We ran r²SCAN+rVV10 on the ligand transfer F* + Zn(CH3)2 → CH3* + ZnF(CH3), which hands CH3 to a top Zr atom (originally bonded to 5 F and 3 O) on ZrO$_{2}$($\bar{1}$11) (monoclinic, fluorinated surface, 18.0 F/nm²) (1.33 nm² cell) (remark: the starting site has a lower form; the surface is metastable, as it has a lower form) and found that its bond length of the newly formed C–Zr bond in the product state is 2.20 Å.